Computed values

In4Al3Sb7 [R3m], R3m ordering, 14% unlike pairs / PET-OMat-S (machine-learned potential) / energy difference ΔE with respect to the R3m arrangement having 29% dissimilar-atom pairs: 0.328 meV atom⁻¹
MgPb3SnTe5 [R3m], R3m ordering, 21% unlike pairs / DFT-r2SCAN / energy difference ΔE with respect to the R3m arrangement having 29% dissimilar-atom pairs: 2.526 meV atom⁻¹
In7P4As3 [R3m], R3m order with 14% unlike pairs / DFT-PBEsol / energy difference ΔE with respect to the R3m arrangement having 29% dissimilar-atom pairs: -0.143 meV atom⁻¹
Al5P2AsSb2 [R3m], R3m order with 21% unlike pairs / DFT-HSE06 / energy difference ΔE with respect to the R3m arrangement having 29% dissimilar-atom pairs: -0.296 meV atom⁻¹
Sn3Si4Ge7 [R3m], R3m ordering, 14% unlike pairs / BLYP (remark: doubtful: it includes the strain energy of another functional's geometry) / energy difference ΔE with respect to the R3m arrangement having 29% dissimilar-atom pairs: -0.888 meV atom⁻¹